Computed values

| Formula | Case | Theory | Remark | Zero-point correction to the adsorption energy before reaction [eV] |
|---|---|---|---|---|
| α-cristobalite SiO2(101) with 4.9 single silanols per nm² | reaction O-W(NtBu)2(NMe2)* + NH2 → O-W(NtBu)2(NMeCH2)* + NH3 (hydrogen abstraction by a radical; following O-H* + W(NtBu)2(NMe2)2 → O-W(NtBu)2(NMe2)* + HNMe2; the grafted W is bonded to one O of the surface), 1.63 nm² cell | r²SCAN+rVV10 | no other adsorption site was searched | 0.04 |
| clean Ge(001)-2×1 | reaction InCl3(g) → InCl2* + Cl* (dissociative adsorption; the two halves go to neighbouring atoms of two dimers in one row) at whichever two nearby dimer atoms give the lowest path (bare Ge and bare Ge), 2.56 nm² cell | r²SCAN+rVV10 | - | 0.03 |